Computed values

We ran DD-r²SCANH with spin-orbit coupling on LaICl₂ (P2₁/m) and found that its calculated Eg is 4.70 eV.